{"compound": "a 6-atom Ti cluster on bare GaN(10-10)", "system": "lowest flat-lying form", "method": "r2SCAN+rVV10", "minimum Ti-Ti interatomic distance in the cluster [angstrom]": 2.78, "closest contact with a surface N atom [angstrom]": 1.82, "qB(cluster) [e]": 5.21, "Σm_Hirshfeld over the cluster atoms (spin only) [μB]": 8.1, "energy to detach the cluster from the support with its shape held frozen (positive if bound) [eV]": 20.18}
{"compound": "Ti ad-cluster of 5 atoms on Mo(110)", "system": "most favorable stacked or standing-up configuration", "method": "r2SCAN+rVV10", "minimum Ti-Ti interatomic distance in the cluster [angstrom]": 2.45, "closest contact with a surface Mo atom [angstrom]": 2.36, "qB(cluster) [e]": 2.46, "Σm_Hirshfeld over the cluster atoms (spin only) [μB]": 3.0, "energy to detach the cluster from the support with its shape held frozen (positive if bound) [eV]": 15.23}